Compound, Symmetry, Functional, Result
monoclinic Tl₃OCl, #12, rVV10, Hill-averaged shear modulus GH 8.39 GPa; Hill-averaged Young's modulus 22.79 GPa; Poisson's ratio (Voigt–Reuss–Hill average) 0.358; vL (polycrystal) 2.119 km/s; vt (polycrystal) 0.996 km/s
Hg3S2Se, Imm2, r2SCAN, theoretical E_gap 0.00 eV